At the DFT (r2SCAN) level, La2AgS4 [P21/c] (at 300 K) shows a median free path (heat carriers) of 4.0 nm, a median speed (heat carriers) of 1.3 km/s and a median lifetime (heat carriers) of 3.5 ps.
At the DFT (r2SCAN) level, LaYGa<sub>2</sub>O<sub>6</sub> [#26] shows an electron Frohlich coupling of 1.84, an electron polaron binding of 132 meV, an electron polaron mass of 0.72 m_e, a hole Frohlich coupling of 4.33, a hole polaron binding of 324 meV and a hole polaron mass of 8.3 m_e.
At the HSE06+SOC level, electrons in Sr4AsNTe [Cmcm] shows a Seebeck coefficient at 900 K (doping 1e+18 per cm³) of -510 μV/K, a Seebeck coefficient at 900 K (doping 1e+19 per cm³) of -317 μV/K and a Seebeck coefficient at 900 K (doping 1e+20 per cm³) of -140 μV/K.
At the r2SCAN+SOC level, p-type carriers in Ba<sub>2</sub>HfS<sub>4</sub> [#139] (remark: The undoped crystal's own electrons and holes change the coefficient by 10 μV/K or more up to 10¹⁸ per cm³ at 900 K, and the second set's often at heavier doping and lower temperature too. Those values hang on the gap, and on giving electrons and holes the same relaxation time. r2SCAN usually makes a gap too narrow. HSE06 gives these bands a gap of 1.62 eV) shows a highest power factor over relaxation time (300 K) of 22 ×10¹⁰ W/(m K² s), a highest power factor over relaxation time (600 K) of 44 ×10¹⁰ W/(m K² s) and a highest power factor over relaxation time (900 K) of 54 ×10¹⁰ W/(m K² s).
According to DFT (r2SCAN), Ag<sub>2</sub>BeGeSe<sub>4</sub> [#82] has a strongest infrared line of 463 cm-1, a strongest infrared line's intensity of 907 km/mol, a total infrared intensity of 1994 km/mol and a highest polar longitudinal frequency of 480 cm-1.
At the r2SCAN+rVV10 level, CsEuSiS<sub>4</sub> [#19] (at 300 K) shows a median speed (heat carriers along the worst direction) of 1.2 km/s and a median lifetime (heat carriers along the worst direction) of 16 ps.
At the DFT (r2SCAN) level, Ba(IO<sub>3</sub>)<sub>2</sub> (barium iodate) [#15] shows a strongest infrared line of 727 cm-1, a strongest infrared line's intensity of 1155 km/mol, a total infrared intensity of 4238 km/mol and a highest polar longitudinal frequency of 822 cm-1.
At the r2SCAN+U level, InCrF6 [R-3] (at 300 K) shows a frequency below which heat is carried in 100 nm grains (50%) of 65 cm-1 and a frequency below which heat is carried in 100 nm grains (90%) of 186 cm-1.
According to r2SCAN+SOC, p-type carriers in LiBiF<sub>4</sub> [#88] has a highest power factor over relaxation time (300 K) of 9.8 ×10¹⁰ W/(m K² s), a highest power factor over relaxation time (600 K) of 20 ×10¹⁰ W/(m K² s) and a highest power factor over relaxation time (900 K) of 24 ×10¹⁰ W/(m K² s).
According to r2SCAN+U, Rb<sub>2</sub>NaVF<sub>6</sub> [#166] has a net moment of 0.20 μB/atom.
According to DFT (r2SCAN), Sc<sub>4</sub>O<sub>4</sub>S<sub>3</sub> [#38] has a hole Frohlich coupling of 1.74, a hole polaron binding of 85 meV, a hole polaron mass of 1.0 m_e and a mean longitudinal polar phonon of 47 meV.
At the r2SCAN and HSE06 level, olivine-type Mn2SiS4 [Pnma] shows an electronic permittivity of 5.65, an ionic permittivity of 6.20, a refractive index of 2.38, a birefringence of 0.105, a reflectance below the gap of 0.166 and an electronic polarisability of 20.0 Å³ per formula unit.
According to r2SCAN+rVV10, KMnAs [#129] has an isochoric specific heat at 298 K of 0.424 J/(g K).
At the HSE06+SOC level, electron carriers in chalcopyrite silver gallium selenide shows a highest power factor over relaxation time (300 K) of 1.4 ×10¹⁰ W/(m K² s), a highest power factor over relaxation time (600 K) of 3.7 ×10¹⁰ W/(m K² s) and a highest power factor over relaxation time (900 K) of 6.7 ×10¹⁰ W/(m K² s).
At the DFT (r2SCAN) level, o-hafnium oxide [#29] shows a refractive indices for light polarised (along a) of 2.149, a refractive indices for light polarised (along b) of 2.201 and a refractive indices for light polarised (along c) of 2.154. In the lab, HfO2 (phase not stated) shows a refractive index of 1.95 (infrared).
At the HSE06+SOC level, BaLaAgTe<sub>2</sub>S [#63] shows a undoped conductivity over relaxation time (a, 900 K) of 0.0012 ×10¹⁸ per Ω m s, a undoped conductivity over relaxation time (b, 900 K) of 0.00072 ×10¹⁸ per Ω m s and a undoped conductivity over relaxation time (c, 900 K) of 0.00029 ×10¹⁸ per Ω m s.
According to r2SCAN+SOC, p-type carriers in wurtzite indium antimonide [#186] (remark: The undoped crystal's own electrons and holes change the coefficient by 10 μV/K or more up to 10¹⁹ per cm³ at 300 K, up to 10¹⁹ at 600 K and up to 10¹⁹ at 900 K, and the second set's often at heavier doping and lower temperature too. Those values, of which some even have their sign reversed, hang on the gap, and on giving electrons and holes the same relaxation time. r2SCAN can close a real gap. HSE06 gives these bands a gap of 0.12 eV) has a highest power factor over relaxation time (with a coefficient of at least 100 microvolt per K, 300 K) of 2.8 ×10¹⁰ W/(m K² s) and a highest power factor over relaxation time (with a coefficient of at least 100 microvolt per K, 900 K) of 18 ×10¹⁰ W/(m K² s).
At the r2SCAN+SOC level, electrons in TiP-type HfP [P63/mmc] (remark: The undoped crystal's own electrons and holes change the coefficient by 10 μV/K or more up to 10²¹ per cm³ at 300 K, up to 10²¹ at 600 K and up to 10²¹ at 900 K, and the second set's often at heavier doping and lower temperature too. Those values hang on the overlap, and on giving electrons and holes the same relaxation time. r2SCAN can close a real gap) shows a Seebeck coefficient at 900 K (doping 1e+18 per cm³) of -27 μV/K, a Seebeck coefficient at 900 K (doping 1e+19 per cm³) of -27 μV/K, a Seebeck coefficient at 900 K (doping 1e+20 per cm³) of -28 μV/K and a Seebeck coefficient at 900 K (doping 1e+21 per cm³) of -33 μV/K.
At the HSE06+SOC level, Cu2SiSe3 [Cmc21] shows a undoped Seebeck coefficient (900 K) of -365 μV/K.
At the HSE06+SOC level, p-type carriers in ZnIn<sub>2</sub>TeSe<sub>3</sub> [#1] shows a highest power factor over relaxation time (with a coefficient of at least 100 microvolt per K, 300 K) of 4.4 ×10¹⁰ W/(m K² s) and a highest power factor over relaxation time (with a coefficient of at least 100 microvolt per K, 600 K) of 17 ×10¹⁰ W/(m K² s).
According to r2SCAN+U, BaCoOsO6 [P312] (at 600 K) has a median free path (heat carriers) of 9.5 nm, a median speed (heat carriers) of 2.5 km/s and a median lifetime (heat carriers) of 3.9 ps.
At the r2SCAN+SOC level, TeSe<sub>5</sub> [#5] (remark: The undoped crystal's own electrons and holes change the coefficient by 10 μV/K or more up to 10¹⁸ per cm³ at 900 K, and the second set's often at heavier doping and lower temperature too. Those values hang on the gap, and on giving electrons and holes the same relaxation time. r2SCAN usually makes a gap too narrow. HSE06 gives these bands a gap of 1.28 eV) shows a undoped Seebeck coefficient with scattering by density of states (600 K) of -660 μV/K and a undoped Seebeck coefficient with scattering by density of states (900 K) of -404 μV/K.
At the r2SCAN+U and HSE06 level, Ca<sub>2</sub>NbMoO<sub>6</sub> [#12] shows an electronic permittivity of 5.53, an ionic permittivity of 21.4, a refractive index of 2.35, a birefringence of 0.077, a reflectance below the gap of 0.163 and an electronic polarisability of 17.8 Å³ per formula unit.
At the HSE06+SOC level, CaBi2O4 [Imma] shows a undoped Seebeck coefficient with scattering by density of states (900 K) of -359 μV/K.
According to hybrid DFT (HSE06), Mo 3d5/2 core electrons in WC-type molybdenum monocarbide has a binding energy from the Fermi level of 226.86 eV.
According to DFT (r2SCAN), Li<sub>8</sub>PtO<sub>6</sub> [#148] (remark: without LO-TO splitting) has a top optical phonon of 664 cm-1.
According to r2SCAN+rVV10 and r2SCAN, chalcopyrite lithium indium telluride [#122] has a strongest infrared line of 316 cm-1, a strongest infrared line's intensity of 343 km/mol, a total infrared intensity of 766 km/mol and a highest polar longitudinal frequency of 334 cm-1.
At the DFT (r2SCAN) level, CdBeO<sub>2</sub> [#122] shows a mean phonon frequency (Cd) of 128 cm-1, a mean phonon frequency (Be) of 634 cm-1 and a mean phonon frequency (O) of 463 cm-1.
At the r2SCAN+SOC level, p-type carriers in Mg<sub>3</sub>ZnO<sub>4</sub> [#8] shows a Seebeck coefficient at 900 K (doping 1e+18 per cm³) of 855 μV/K, a Seebeck coefficient at 900 K (doping 1e+19 per cm³) of 657 μV/K, a Seebeck coefficient at 900 K (doping 1e+20 per cm³) of 458 μV/K and a Seebeck coefficient at 900 K (doping 1e+21 per cm³) of 262 μV/K.
According to HSE06+SOC, holes in Sc4In2O9 [P-3c1] has a Seebeck coefficient at 300 K (doping 1e+18 per cm³) of 726 μV/K, a Seebeck coefficient at 300 K (doping 1e+19 per cm³) of 528 μV/K, a Seebeck coefficient at 300 K (doping 1e+20 per cm³) of 332 μV/K and a Seebeck coefficient at 300 K (doping 1e+21 per cm³) of 155 μV/K.
At the DFT (r2SCAN) level, KLaP2S6 [P21/c] (at 600 K) shows a frequency below which heat is carried (50%) of 31 cm-1 and a frequency below which heat is carried (90%) of 61 cm-1.
At the DFT (r2SCAN) level, In<sub>3</sub>SnO<sub>6</sub> [#148] shows a rms displacement along one axis at 0 K (In) of 0.034 Å, a rms displacement along one axis at 0 K (Sn) of 0.032 Å and a rms displacement along one axis at 0 K (O) of 0.058 Å.